Computed values

With r²SCAN+SOC, we obtain for the (11-20) CuScSe2 surface (P3m1, trigonal) (11.7 Å thick) (remark: doubtful: it includes the strain energy of another functional's geometry) a γ_surf of 0.58 J m-2.

With LDA, we obtain for the (11-20) ordered Hg0.25Zn0.75Se surface (P3m1, trigonal) (10.1 Å thick) an E_vac − E_VBM of 5.74 eV.

With GGA-PBEsol, we obtain for Nb(Te) in double perovskite LaMgNaTeO6 (1/4 substitution) (remark: doubtful: the moment doesn't fit the electron count, so bands are partly filled on this k-mesh) a reflectivity R(λ = 589 nm) of 11.29 %, an optical constant n at 589 nm of 2.012, an extinction coefficient k at 589 nm of 0.027, an optical constant n at 193 nm of 2.260 and an extinction coefficient k at 193 nm of 0.519.

Calculations on Br(Se) in rock-salt SnSe (1/16 substitution) with SevenNet-l3i5 (machine-learned potential) (remark: doubtful) yield an energy of substitution of -0.07 eV.

With HSE06, we obtain for a neutral Zn vacancy in Ca3Ag2Zn2P4 (P-3m1) (33-atom cell) a density of states within about 0.4 eV of the Fermi energy of 0.196 states/eV per atom.

Calculations on neutral v(Pt) (site 1 of 2) in PtTa (Pmma, orthorhombic) (24-atom supercell, Ta-rich conditions) with GGA-PBEsol yield an E_form of 2.34 eV.

With r²SCAN, we obtain for neutral As(i) in Al2Ga6N3As5 (P1, triclinic) (supercell size: 32 atoms, reference: pure elements) an E_form of 2.50 eV.

With GGA-PBEsol, we obtain for neutral v(Ni) in NiRu3La2 (R-3m, rhombohedral) (supercell size: 24 atoms, reference: pure elements) an E_form of 1.67 eV.

Calculations on Zn substituting for Ga (site 1 of 2) in MnGa2S3Te (P1) (1 in 10) with GGA-PBEsol yield a net spin magnetic moment per cell of 24 Bohr magnetons and a maximum local spin moment of 4.023 Bohr magnetons.

Calculations on Bi(Sn) (site 1 of 4) in ordered Sn0.25Si0.25Ge0.5 (P3m1, trigonal) (1/12 substitution) with MS1 (remark: doubtful) yield a net spin magnetic moment per cell of 0.278 Bohr magnetons and a maximum local spin moment of 0.026 Bohr magnetons.

Calculations on the (010) surface of Ga4AlP4Sb (Cm) (7.9 Å film) with r²SCAN yield an E_vac − E_VBM of 5.44 eV.

With rVV10, we obtain for a neutral S vacancy (next to 3 Zr) in Zr3NbS8 (R-3m) (24-atom cell) a density of states within about 0.4 eV of the Fermi energy of 0.546 states/eV per atom.

With r²SCAN, we obtain for Sn(In) in InPO4 (I4_1/amd, tetragonal) (1/6 substitution) (remark: doubtful: the moment doesn't fit the electron count, so bands are partly filled on this k-mesh) a net spin magnetic moment per cell of 0.778 Bohr magnetons and a maximum local spin moment of 0.273 Bohr magnetons.

With HSEsol, we obtain for a (110) film of Bi3SbS6 (about 8 Å thick (on the ordered crystal's own axes), with Te for the outermost S) a calculated minimum direct band gap of 0.977 eV.

With EV93, we obtain for the (100) Rh2CeGe2 surface (I4/mmm, tetragonal) (4.1 Å thick) a density of states within about 0.2 eV of the Fermi energy of 1.777 states/eV per atom.

With HSE06, we obtain for a (110) thin film of Cu4Pd4Mn (ca. 11 Å thick, in the ordered crystal's own setting) a density of states within about 0.2 eV of the Fermi energy of 0.240 states/eV per atom, a spin polarization around the Fermi energy of -11.18 % and a maximum local spin moment of 4.257 Bohr magnetons.